Calculated properties

| Crystal | Symmetry | Theory | Remark | E_form [eV per atom] |
|---|---|---|---|---|
| ZnScSe2 | P4/mmm | PBEsol | - | -1.06 |
| Al₃InP₂SbAs | Amm2 | r²SCAN | - | -0.45 |
| GeC3 | Imm2 | PBEsol | - | 0.66 |
| MgAgZn2 | I-4m2 | HSE06 | doubtful: it includes the strain energy of another functional's geometry | -0.07 |
| HfBaP₂ | R3̄m | HSE06 | - | -1.27 |
| Au₃CuF₈ | C2/m | rVV10 | - | -1.11 |
| PtRhIrTi | Pmmm | SCAN | doubtful: it includes the strain energy of another functional's geometry | -0.94 |
| Hg4S3Se | R3m | PBEsol | - | -0.20 |
| Al₃Pd₅ | Cmmm | HSE06 | doubtful: it includes the strain energy of another functional's geometry | -1.01 |
| BaHfSiO5 | C2/c | HSE06 | - | -3.26 |
| Hg₅MgS₂Te₄ | P3m1 | PBEsol+D3(BJ) | doubtful: it includes the strain energy of another functional's geometry | -0.17 |
| Ta₂Ca₃O₈ | R3̄m | r2SCAN+D3(BJ) | doubtful: it includes the strain energy of another functional's geometry | -3.21 |